At the RPBE//rev-vdW-DF2 level, the reaction Ru(CH3)Cp(CO)2(g) + 6 NH3(g) → Ru(s) + 6 HCN(g) + 2 CO(g) + 10 H2(g) (remark: this method missed its lab check, putting depositions too far uphill) shows an electronic reaction energy of 13.40 eV, a reaction free energy with each gas at 1 bar (200 °C) of 3.99 eV, a reaction free energy with each gas at 1 bar (300 °C) of 2.52 eV and a reaction free energy with each gas at 1 bar (400 °C) of 1.04 eV.
According to PBE0-D3(BJ)/SMD//B3LYP-D4, the aqueous cleavage of the Si-O bond of SiF3-OSiH3 (a cluster model of SiO2) by water (helped by H3PO4) (3 further explicit waters, etchant at 1 mol/L, associative path) (remark: this method missed its lab check) has a Gibbs energy barrier at 25 °C (largest rise from the reactants or any minimum reached first) of 47.7 kJ/mol and a log10 of the Eyring rate per bond in s⁻¹ (25 °C, 1 mol/L of etchant) of 4.4.